Calculated properties

According to DD-r²SCANH with spin-orbit coupling, chalcopyrite AgAlSe₂ has a minimum direct energy gap less the fundamental gap with the dielectric-dependent hybrid DD-r²SCANH of 0.00 eV.
At the DD-r²SCANH with spin-orbit coupling level, MgZnSi₂O₆ (space group C2/c) shows a minimum direct energy gap less the fundamental gap with the dielectric-dependent hybrid DD-r²SCANH of 0.22 eV.
At the DD-r²SCANH with spin-orbit coupling level, Cs₂KAs (space group P6₃/mmc) shows a minimum direct energy gap less the fundamental gap with the dielectric-dependent hybrid DD-r²SCANH of 0.13 eV.
At the DD-r²SCANH with spin-orbit coupling level, Na₃SbO₄ (space group P2/c) shows a minimum direct energy gap less the fundamental gap with the dielectric-dependent hybrid DD-r²SCANH of 0.03 eV.
According to DD-r²SCANH with spin-orbit coupling, CsBaBr₃ (space group Cmcm) has a minimum direct energy gap less the fundamental gap with the dielectric-dependent hybrid DD-r²SCANH of 0.02 eV.
According to DD-r²SCANH with spin-orbit coupling, beta-RuP₄ (space group P1̄) has a minimum direct energy gap less the fundamental gap with the dielectric-dependent hybrid DD-r²SCANH of 0.20 eV.
At the DD-r²SCANH level, Si₃ON₃H (space group P2₁) shows a minimum direct energy gap less the fundamental gap with the dielectric-dependent hybrid DD-r²SCANH of 0.08 eV.
According to DD-r²SCANH with spin-orbit coupling, fergusonite LuNbO₄ (space group C2/c) has a minimum direct energy gap less the fundamental gap with the dielectric-dependent hybrid DD-r²SCANH of 0.10 eV.
At the DD-r²SCANH with spin-orbit coupling level, BaSbO3 (space group R-3) shows a minimum direct energy gap less the fundamental gap with the dielectric-dependent hybrid DD-r²SCANH of 1.16 eV.
According to DD-r²SCANH with spin-orbit coupling, Rb₃SbO₂Cl₄ (space group P4/mbm) has a minimum direct energy gap less the fundamental gap with the dielectric-dependent hybrid DD-r²SCANH of 0.06 eV.
According to DD-r²SCANH with spin-orbit coupling, KGeCl3 (space group P212121) has a minimum direct energy gap less the fundamental gap with the dielectric-dependent hybrid DD-r²SCANH of 0.01 eV.
At the DD-r²SCANH with spin-orbit coupling level, Rb2LuInBr6 (space group Pc) shows a minimum direct energy gap less the fundamental gap with the dielectric-dependent hybrid DD-r²SCANH of 0.14 eV.
According to DD-r²SCANH with spin-orbit coupling, Rb₂GaB₅O₁₀·4H₂O (space group C222₁) has a minimum direct energy gap less the fundamental gap with the dielectric-dependent hybrid DD-r²SCANH of 0.00 eV.
At the DD-r²SCANH with spin-orbit coupling level, BaAlBO₄ (space group P31c) shows a minimum direct energy gap less the fundamental gap with the dielectric-dependent hybrid DD-r²SCANH of 0.00 eV.
According to DD-r²SCANH with spin-orbit coupling, SrCO₃ (space group R3m) has a minimum direct energy gap less the fundamental gap with the dielectric-dependent hybrid DD-r²SCANH of 0.25 eV.
According to DD-r²SCANH with spin-orbit coupling, Ba2MgAs2O6 (space group R-3m) has a minimum direct energy gap less the fundamental gap with the dielectric-dependent hybrid DD-r²SCANH of 0.74 eV.